Crystal & Case & Theory & Remark & Result \\
\hline
the gas-phase reaction MoOCl4 + SiH(OSiH3)3 → MoH(O)Cl3 + SiCl(OSiH3)3 & second reactant: a molecular model of a hydride; surface modeled: silica & transition-state theory with Eckart tunneling on ωB97M-V//ωB97X-D3(BJ) & not checked against measurements; part of the path wasn't followed, so the barrier may be higher & log₁₀ of the rate coefficient in cm³ molecule⁻¹ s⁻¹ at 100 °C in the high-pressure limit -24.4; log₁₀ of the rate coefficient in cm³ molecule⁻¹ s⁻¹ at 200 °C in the high-pressure limit -22.6; log₁₀ of the rate coefficient in cm³ molecule⁻¹ s⁻¹ at 300 °C in the high-pressure limit -21.5; log₁₀ of the rate coefficient in cm³ molecule⁻¹ s⁻¹ at 400 °C in the high-pressure limit -20.6 \\
amorphous organosilicate dielectric (SiCOH) averaging 0.33 methyl groups per silicon atom (simulated as Si$_{30}$C$_{10}$O$_{55}$H$_{30}$) & one Cl2 molecule, at the minimum-energy site of one simulation cell, centre 2.39 Å from the closest atom of the guest-free glass, closest contact Cl···H = 2.69 Å & rev-vdW-DF2 on r²SCAN+rVV10 geometries & not checked against measurements; the glass is a bond-switching model & E$_{sol}$ (vs. free gas, < 0 if bound) -0.46 eV \\